[PET-OMat-S (machine-learned potential)] NpTe (Fm-3m), (110) surface, 6.5 Å film: surface energy = 0.77 J/m^2
[PET-OMat-S (machine-learned potential)] HfCo2P2(10-11) (P-3m1), d_slab = 13.9 Å: surface energy = 1.35 J/m^2
[r2SCAN] lanthanum orthoferrite (LaFeO3) (R-3c), (11-20) face, d_slab = 8.2 Å (remark: doubtful: it includes the strain energy of another functional's geometry): surface energy = 0.89 J/m^2
[WC] Ni2HfGe2 (P4/nmm), (100) surface, 3.8 Å film (remark: doubtful: it includes the strain energy of another functional's geometry): surface energy = 1.61 J/m^2
[HSE12] ordered Hg0.5Zn0.5S0.25Te0.75(010) (Cm), d_slab = 4.3 Å (remark: doubtful: it includes the strain energy of another functional's geometry): surface energy = 0.12 J/m^2
[N12] ordered Mg0.5Cd0.25Hg0.25Se(11-20) (P3m1), d_slab = 4.3 Å (remark: doubtful: it includes the strain energy of another functional's geometry): surface energy = 0.21 J/m^2
[rev-vdW-DF2] Ba2Ca2SbBiS(100) (I4mm), d_slab = 5.2 Å (remark: doubtful: it includes the strain energy of another functional's geometry): surface energy = 0.55 J/m^2
[MACE-MPA-0 (machine-learned potential)] Fe5Co4Pd(101) (P4/m), d_slab = 10.4 Å: surface energy = 2.37 J/m^2
[r2SCAN] SrNiAgGe(100) (P4/nmm), d_slab = 5.9 Å (remark: doubtful: it includes the strain energy of another functional's geometry): surface energy = 0.82 J/m^2
[PBEsol] Sr2PdAg (Fm-3m), (110) surface, 10.6 Å film: surface energy = 0.57 J/m^2
[r2SCAN+SOC] Sr2CaIr(010) (Pnma), d_slab = 9.7 Å: surface energy = 0.43 J/m^2
[PBEsol] NiAgBi2(10-10) (P-3m1), d_slab = 11.1 Å: surface energy = 0.70 J/m^2